Q: What does r2SCAN+rVV10 give for a (103)-oriented TiCd14Te16 surface (space group P-42m)?
A: The IP is 5.07 eV.

Task: estimate the r²SCAN result for a (211)-oriented pyrochlore In2Mn2O7 surface.
Answer: IP 5.75 eV

Q: What does r²SCAN give for the (20-1) surface of Nd2SiO5 (space group C2/c) (remark: 4f levels left out)?
A: The IP is 6.21 eV.

Task: estimate the r²SCAN result for the (010) surface of M'-LuTaO4 (space group P2/c).
Answer: IP 7.98 eV

Q: What does r2SCAN+rVV10 give for a (01-14)-oriented Ca2BaTe3 surface (space group P-3m1)?
A: The IP is 4.63 eV.

Q: What does r²SCAN give for a (310)-oriented Al3Au2AgO6 surface (space group Cmcm)?
A: The IP is 5.16 eV.

Q: What does r2SCAN+rVV10 give for a (120)-oriented GaB4As5 surface (space group I-4)?
A: The IP is 5.29 eV.

Task: estimate the r²SCAN result for a (001)-oriented strontium metaborate surface (space group Pbcn).
Answer: IP 6.18 eV

Task: estimate the r²SCAN result for the (11-22) surface of Mg3Mo4N8 (space group P63/mmc).
Answer: IP 4.51 eV

Task: estimate the r2SCAN+rVV10 result for a (100)-oriented Mg4ON2 surface (space group Fd-3m).
Answer: IP 3.96 eV

Q: What does r²SCAN give for a (100)-oriented Bi2Sr2O7 surface (space group Imma)?
A: The IP is 5.87 eV.

Task: estimate the r²SCAN result for a (021)-oriented IrSnBr5 surface (space group C2/m).
Answer: IP 5.90 eV

Task: estimate the r²SCAN result for the (111) surface of Tl7Sc9O24 (space group P-1).
Answer: IP 6.32 eV

Task: estimate the r2SCAN+rVV10 result for a (110)-oriented CaSiAs2 surface (space group I-42d).
Answer: IP 4.29 eV

Task: estimate the r²SCAN result for a (100)-oriented VZr2YO8 surface (space group I-4).
Answer: IP 7.43 eV

Task: estimate the r2SCAN+rVV10 result for a (100)-oriented rock-salt calcium selenide surface.
Answer: IP 5.01 eV